[r2SCAN meta-GGA] Ag2HP3O9 (P-1): nearest neighbours (H–O) = 1.04 Å, nearest neighbours (P–O) = 1.48 Å, nearest neighbours (Ag–O) = 2.34 Å